First-principles data

Crystal; Case; Functional; Shortest bond from adsorbate B to surface Ir [Å]; Shortest bond from adsorbate H to surface Ir [Å]
B2H6 adsorbed on bare Ir(111); coverage 0.98 per nm², reacted: split into B2H3 (on Ir) and 3 × H (on Ir), 4 B-H bonds opened; r²SCAN+rVV10; 2.12; 1.66